According to r2SCAN, Hf on Al's site next to Si on Al's site in wurtzite AlN in P63mc (charge 0, C1 symmetry, atom: the defect's Si, with 4 N as neighbours) has a single-atom (Einstein) wavenumber (stiffest axis, with all other atoms held) of 514 cm-1, a single-atom (Einstein) wavenumber (middle axis, with all other atoms held) of 486 cm-1 and a single-atom (Einstein) wavenumber (softest axis, with all other atoms held) of 350 cm-1. At the r2SCAN level, the F$_{C}$–N$_{C}$ center in 4H-carborundum (4H polytype, charge -1, C1 symmetry, atom: the defect's F, with 2 Si as neighbours) shows a single-atom (Einstein) wavenumber (stiffest axis, with all other atoms held) of 633 cm-1, a single-atom (Einstein) wavenumber (middle axis, with all other atoms held) of 394 cm-1 and a single-atom (Einstein) wavenumber (softest axis, with all other atoms held) of 255 cm-1.